Simulation summary

When rhombohedral PrAlO₃(11-20) covered by rhombohedral Ba₃W₂O₉(11-23) is calculated with r2SCAN+rVV10 with HSE06 band edges (remark: 4f levels left out), the VBO (Ba₃W₂O₉ relative to PrAlO₃) is -0.74 eV and the CBO (Ba₃W₂O₉ relative to PrAlO₃) is -1.26 eV. We ran r2SCAN+rVV10 with HSE06 band edges on hexagonal MoSe₂(0001) covered by monoclinic NiPS₃(001) and found that its VBO (NiPS₃ relative to MoSe₂) is -1.48 eV and its CBO (NiPS₃ relative to MoSe₂) is 0.11 eV. We ran hybrid DFT (HSE06) on tetragonal ZnSnAs₂(100) covered by tetragonal MgGeAs₂(001) (remark: not checked against measurements) and found that its VBO (MgGeAs₂ relative to ZnSnAs₂) is -0.24 eV and its CBO (MgGeAs₂ relative to ZnSnAs₂) is 0.63 eV. When cubic BeTe(110) covered by cubic GaP(110) is calculated with hybrid DFT (HSE06), the VBO (GaP relative to BeTe) is -0.41 eV. When rhombohedral MnTiO₃(0001) covered by tetragonal MnO₂(101) is calculated with r2SCAN+rVV10 with HSE06 band edges, the VBO (MnO₂ relative to MnTiO₃) is -0.53 eV and the CBO (MnO₂ relative to MnTiO₃) is -2.11 eV. We ran r2SCAN+rVV10 with HSE06 band edges on tetragonal GeO₂(100) covered by orthorhombic MgTe₂O₅(001) and found that its VBO (MgTe₂O₅ relative to GeO₂) is 3.75 eV and its CBO (MgTe₂O₅ relative to GeO₂) is 3.27 eV. When I-42m Cu2ZnGeS4(110) on Fddd Sc2S3(001) is calculated with r2SCAN+rVV10 with HSE06 band edges, the VBO (Cu₂ZnGeS₄ relative to Sc₂S₃) is 0.07 eV and the CBO (Cu₂ZnGeS₄ relative to Sc₂S₃) is -0.20 eV. When cubic ZnTe(110) covered by cubic Bi₄Ge₃O₁₂(110) is calculated with r2SCAN+rVV10 with HSE06 band edges, the VBO (Bi₄Ge₃O₁₂ relative to ZnTe) is -2.69 eV.